When Na₃PuV₂Se₆ (C2/m) is calculated with r2SCAN shifted to the HSE06 gap, the index of refraction at 589 nm is 1.23.
When the 197Au Mössbauer resonance in KNa₃Au₂Bi₂ (Pm) is calculated with r2SCAN+rVV10, the Au Mössbauer ΔEQ is -4.08 mm/s, the electric field gradient (EFG) Vzz at gold nuclei is -36.3 ×10²¹ V/m² and the EFG asymmetry (Au) is 0.60.
We ran DFT-HSE06 on electrons in Bi7Ta3O18 (C2/m) and found that its Seebeck coefficient S at T = 300 K and doping concentration 1e+18 cm⁻³ is -512 μV/K, its Seebeck coefficient S at T = 300 K and doping concentration 1e+19 cm⁻³ is -316 μV/K, its Seebeck coefficient S at T = 300 K and doping concentration 1e+20 cm⁻³ is -143 μV/K and its Seebeck coefficient S at T = 300 K and doping concentration 1e+21 cm⁻³ is -49 μV/K.
When La2Au6Ge3 (P-62m) is calculated with DFT-r2SCAN, the EFG asymmetry (Ge) is 0.77.